CaNi3Al2 (space group P6/mmm, no. 191) by PBEsol => bulk modulus 115 GPa
CrWPt8Pd2 (space group Fmmm) by MACE-MPA-0 (machine-learned potential) => bulk modulus 239 GPa
HfCdGa2 (space group P4/mmm, no. 123) by HSE06 => bulk modulus 100 GPa
Ta2W4Ti (space group R-3m, no. 166) by EAM (force field) => bulk modulus 223 GPa
ScTlSSe (space group P-6m2, no. 187) by PBEsol => bulk modulus 53 GPa
TaPt (space group Pmma, no. 51) by LDA => bulk modulus 281 GPa
MgLaScIn (space group F-43m, no. 216) by PET-OMAD-S (machine-learned potential) => bulk modulus 50 GPa
RuIr7 (space group Fm-3m, no. 225) by HSE06 => bulk modulus 393 GPa
Sr6S5Se (space group C2/m, no. 12) by PBEsol => bulk modulus 52 GPa
Al4C2SSe (space group I-4, no. 82) by PBEsol => bulk modulus 111 GPa
ZnPSe2S (space group P-1, no. 2) by MACE-MPA-0+D3(BJ) (machine-learned potential) => bulk modulus 40 GPa
Nb2CrCu (space group Fm-3m, no. 225) by PET-OMAD-S (machine-learned potential) => bulk modulus 178 GPa
Zr2BTe (space group P6_3/mmc, no. 194) by PBEsol => bulk modulus 128 GPa
WGeSi (space group I4mm, no. 107) by PET-OMAD-S (machine-learned potential) => bulk modulus 200 GPa
Mg2SnSiN4 (space group I-42m, no. 121) by PBEsol => bulk modulus 157 GPa
TiNbC (space group I4_1md, no. 109) by PBEsol => bulk modulus 189 GPa
MgIrCuGa (space group F-43m, no. 216) by PBEsol => bulk modulus 151 GPa
BaSrZnGa (space group R3m, no. 160) by PBEsol => bulk modulus 15 GPa
KTlH2F4 (space group I422, no. 97) by B3LYP => bulk modulus 25 GPa
Pb4CdS3Se2 (space group I4mm, no. 107) by PBEsol => bulk modulus 57 GPa
Na3AuTe2 (space group R-3c, no. 167) by PBEsol => bulk modulus 21 GPa
BaRh3B2 (space group P6/mmm) by PBEsol => bulk modulus 195 GPa
CaMgAgGa (space group F-43m) by PBEsol => bulk modulus 52 GPa
MgZnGa4O8 (space group R3m) by PET-MAD-S 1.6 (machine-learned potential) => bulk modulus 186 GPa
InSeO3F (space group P2_1/m, no. 11) by SevenNet-l3i5 (machine-learned potential) (remark: doubtful: the cell is unstable against strain in DFT) => bulk modulus 70 GPa
Al5N4Sb (space group R3m, no. 160) by PET-MAD-S 1.6 (machine-learned potential) (remark: doubtful: the cell is unstable against strain in DFT) => bulk modulus 109 GPa
Mg4IrAgSn2 (space group P-6m2, no. 187) by PET-OMAD-S (machine-learned potential) => bulk modulus 75 GPa
NaAlSnSe4 (space group I-4) by PBEsol => bulk modulus 18 GPa
MnSnF6 (space group Fm-3m) by PET-OMat-S (machine-learned potential) (remark: not the ground state) => bulk modulus 68 GPa
CdNi2AuN (space group P4/mmm) by PBEsol => bulk modulus 163 GPa
In2S2Se (space group R-3m, no. 166) by LDA => bulk modulus 46 GPa
HfSeH2 (space group R-3m, no. 166) by MACE-MPA-0+D3(BJ) (machine-learned potential) => bulk modulus 56 GPa